Computed values

| crystal | system | functional | remark | thermochemical threshold energy at 0 K [eV] |
|---|---|---|---|---|
| gas-phase electron–ZrF(OH) collision process yielding the Zr(OH)⁺ fragment ion, a neutral F atom and 2 free electrons | - | r²SCAN-D4//ωB97X-D3(BJ) | not checked against measurements; a ground state's spin is unsure | 12.87 |
| gas-phase ion-pair formation e⁻ + InF3(thf) → InF3⁻ + THF⁺ + e⁻ | thf: tetrahydrofuran | PBE0-D3(BJ)//ωB97X-D3(BJ) | not checked against measurements | 7.84 |
| the gas-phase ion-pair formation e⁻ + ZrCl(OEt) → Zr(OEt)⁺ + Cl⁻ + e⁻ | - | ωB97M-V//ωB97X-D3(BJ) | not checked against measurements; a ground state's spin is unsure | 7.44 |
| the gas-phase dissociative ionization e⁻ + Se(iPr)Cl → Se(iPr) + Cl⁺ + 2 e⁻ | - | B2GP-PLYP-D3(BJ)//ωB97X-D3(BJ) | not checked against measurements | 15.52 |
| the gas-phase dissociative electron attachment e⁻ + SnBr2 → SnBr + Br⁻ | - | PBE0-D3(BJ)//ωB97X-D3(BJ) | not checked against measurements | 0.10 |
| the gas-phase dissociative ionization e⁻ + GaMe2(dmae) → GaMe2⁺ + dmae + 2 e⁻ | dmae: 2-dimethylaminoethoxo | r²SCAN-D4//ωB97X-D3(BJ) | not checked against measurements | 10.33 |
| gas-phase ion-pair formation e⁻ + RuCp(allyl) → Ru(allyl)⁺ + Cp⁻ + e⁻ | - | r²SCAN-D4//ωB97X-D3(BJ) | not checked against measurements | 9.15 |
| H⁺ fragment ion production via e⁻ + AsH2I → AsHI + H⁺ + 2e⁻ in the gas phase | - | ωB97M-V//ωB97X-D3(BJ) | not checked against measurements | 16.36 |
| the gas-phase dissociative electron attachment e⁻ + SbH2(SiH3) → SbH(SiH3) + H⁻ | - | ωB97M-V//ωB97X-D3(BJ) | not checked against measurements | 1.99 |
| electron-induced dipolar dissociation of gaseous Si(SiH3)2 into Si(SiH3)⁺ and SiH3⁻ | - | ωB97M-V//ωB97X-D3(BJ) | not checked against measurements | 8.78 |
| the gas-phase dissociative ionization e⁻ + RhOCl → RhO⁺ + Cl + 2 e⁻ | - | B2GP-PLYP-D3(BJ)//ωB97X-D3(BJ) | not checked against measurements | 11.94 |
| gas-phase ion-pair formation e⁻ + Fe(allyl)2 → Fe(allyl)⁺ + allyl⁻ + e⁻ | - | ωB97M-V//ωB97X-D3(BJ) | not checked against measurements; a ground state's spin is unsure; spin-contaminated | 9.13 |
| O-loss channel forming PCl3⁻ in DEA to gaseous POCl3 | - | ωB97M-V//ωB97X-D3(BJ) | not checked against measurements | 3.93 |
| the gas-phase dissociative ionization e⁻ + Fe(dmbd) → Fe⁺ + dmbd + 2 e⁻ | dmbd: 2,3-dimethylbutadiene | r²SCAN-D4//ωB97X-D3(BJ) | not checked against measurements; a ground state's spin is unsure | 9.29 |
| reaction CFBr3(g) + e⁻ → CBr3(g) + F⁻(g) | - | CCSD(T)//ωB97X-D3(BJ) | not checked against measurements | 1.06 |
| O-loss channel forming IO⁻ in DEA to gaseous IO2 | - | B2GP-PLYP-D3(BJ)//ωB97X-D3(BJ) | not checked against measurements | 0.14 |
| gas-phase dissociative ionization e⁻ + Zn(iPr)2 → Zn(iPr)⁺ + iPr + 2 e⁻ | - | ωB97M-V//ωB97X-D3(BJ) | not checked against measurements | 9.28 |
| the gas-phase dissociative electron attachment e⁻ + Re(OH)4 → Re(OH)3⁻ + OH | - | CCSD(T)//ωB97X-D3(BJ) | not checked against measurements | 2.75 |
| EI fragmentation BH(NH2)2 + e⁻ → [NH2]⁺ + BH(NH2) + 2e⁻ (gas phase) | - | B2GP-PLYP-D3(BJ)//ωB97X-D3(BJ) | not checked against measurements | 16.54 |
| formation of the HfF2Cl⁺/Cl⁻ ion pair in electron collisions with free HfF2Cl2 molecules | - | ωB97M-V//ωB97X-D3(BJ) | not checked against measurements | 9.64 |
| gas-phase dissociative ionization e⁻ + TiCp(NH2) → Ti(NH2)⁺ + Cp + 2 e⁻ | - | CCSD(T)//ωB97X-D3(BJ) | not checked against measurements | 10.97 |
| gas-phase ion-pair formation e⁻ + Ti(OtBu) → Ti⁺ + OtBu⁻ + e⁻ | - | ωB97M-V//ωB97X-D3(BJ) | not checked against measurements; unsure, as CCSD(T) disagrees; a ground state's spin is unsure | 8.81 |
| gas-phase dissociative ionization e⁻ + BEtCl2 → BEtCl⁺ + Cl + 2 e⁻ | - | r²SCAN-D4//ωB97X-D3(BJ) | not checked against measurements | 11.78 |
| gas-phase electron–WS3 collision process yielding the WS2⁺ fragment ion, a neutral S atom and 2 free electrons | - | ωB97M-V//ωB97X-D3(BJ) | not checked against measurements | 12.71 |